Computed values

Formula & Space group & System & Functional & Result \\
\hline
K1 La2 Nb1 O6 & C2/m, #12 & +2% (001) biaxial strain & HSE06 & cell parameter a 13.00 Å; b-axis length 5.895 Å; lattice constant c 8.796 Å; density 5.201 g/cm^3; average distance from each atom to its closest neighbor 2.133 Å; shortest center-to-vertex distance in the K coordination polyhedron 2.666 Å \\
ordered Mg$_{0.75}$Zn$_{0.25}$O & P$\bar{6}$m2, #187 & +3% [11$\bar{2}$0] uniaxial strain & rigid-ion Morse (force field) & energy relative to the unstrained structure 1.444 meV atom⁻¹; uniaxial stress (tension positive) 1.323 GPa \\
Rb2CrF4 & I4/mmm & - & r²SCAN & density of states within about 0.2 eV of the Fermi energy 0.110 states/eV per atom; spin polarisation near the Fermi level 100 % \\
Au1 V2 & C2/m, #12 & -1.6% [001] uniaxial strain & r²SCAN & density of states within about 0.2 eV of the Fermi energy 0.952 states/eV per atom; energy relative to the unstrained structure 1.272 meV atom⁻¹; uniaxial stress (tension positive) -1.658 GPa \\